YPd2Ag3 [P6/mmm] by DFT-r2SCAN => hyperbolic window width 0.00 eV, average interband contribution to Im(ε) in the 800–2500 nm range 36